With HSE06 on r²SCAN+rVV10 geometries, we obtain for a free-standing (-101) slab of monoclinic (P21/c) Hf0.5Zr0.5O2 with 8 cation layers (lateral cell dimensions optimized, areas counted as cut, Hf and Zr on alternating atomic planes, nothing adsorbed) (remark: not checked against measurements) a specific surface energy (mean of both faces) of 1.37 J/m2, a ΔE_tot w.r.t. the bulk P21/c phase of 375.5 meV per cation and an absolute vacuum-level difference between the two surfaces of 0.00 eV.

With HSE06 on r²SCAN+rVV10 geometries, we obtain for a free-standing (010) slab of monoclinic (P21/c) HfO2 with 8 cation layers (adsorbate-free) (remark: not checked against measurements) a specific surface energy (mean of both faces) of 1.45 J/m2, a ΔE_tot w.r.t. the bulk P21/c phase of 299.0 meV per cation and an absolute vacuum-level difference between the two surfaces of 0.00 eV.

Calculations on a free-standing (010) slab of monoclinic (P21/c) ZrO2 with 6 cation layers (both surfaces substituted, each with 1 × (3 O → 2 N) per 27 Å²) with r²SCAN+rVV10 (remark: not checked against measurements) yield a specific surface energy (mean of both faces, relative to the crystal and free NH3 and H2O at 0 K) of 5.29 J/m2, a ΔE vs. bulk m-phase (P21/c) and free NH3 and H2O at 0 K of 1473.5 meV per cation, a formation energy from the clean slab per 2 N substituted for 3 O (NH3 consumed, H2O released, negative if exothermic) of 6.162 eV, an absolute vacuum-level difference between the two surfaces of 0.00 eV and a shift in bulk-based ionization potential from the bare-slab value (averaged over both surfaces) of 0.00 eV.

With LDA on r²SCAN+rVV10 geometries, we obtain for an unsupported monoclinic θ-Al2O3(001) film (C2/m, 6 cation layers) (indices based on a 11.8 × 2.9 × 5.6 Å unit cell, -2% in-plane biaxial strain, no adsorbates) (remark: not checked against measurements) a specific surface energy (mean of both faces, relative to the equally strained crystal) of 2.34 J/m2, an energy relative to the bulk α (corundum, R-3c) phase without strain of 542.4 meV per cation, an energy of the equally strained crystal that it was cut from relative to the bulk α (corundum, R-3c) phase without strain of 143.5 meV per cation and an absolute vacuum-level difference between the two surfaces of 0.00 eV.

With LDA on r²SCAN+rVV10 geometries, we obtain for the 4-cation-layer unsupported (001) slab of anatase TiO2 (space group I41/amd) (adsorbate-free) (remark: not checked against measurements) a specific surface energy (mean of both faces) of 1.33 J/m2 and an absolute vacuum-level difference between the two surfaces of 0.00 eV.

Calculations on a substrate-free film of 10 cation layers cut parallel to (11-20) from a wurtzite-type ZnO crystal (P63mc) (1 H2O adsorbed on each surface per 29 Å² cell) with one-shot HSE06 on r²SCAN+rVV10 orbitals and geometries (remark: the same calculation in r2SCAN+rVV10 missed its lab check) yield a specific surface energy (mean of both faces, relative to the crystal and free H2O at 0 K) of 0.42 J/m2 and an average adsorption energy E_ads per H2O molecule, referenced to the clean slab (negative if favourable) of -1.115 eV.